DFT results

P segregated at the Σ9 (221)[1-10] symmetric tilt grain boundary in fcc Rh, one solute atom per 0.87 nm² by GGA-PBEsol (remark: the same calculation in r2SCAN missed its lab check) → minimum segregation energy over all sites, relative to a substitutional site in bulk Rh (negative if bound) -1.65 eV